First-principles data

delta-Al3Ni2 in P-3m1, +2.25% shear strain between [0001] and [11-20] | r2SCAN | average DOS within approximately ±0.2 eV of the Fermi level 0.235 states/eV per atom | energy relative to the unstrained structure 2.076 meV per atom | shear stress τ 2.235 GPa